When Ti5TaC4 (space group P3m1) is calculated with r2SCAN+D3(BJ)-ATM, the total magnetic moment per atom is 0.10 μ_B/atom.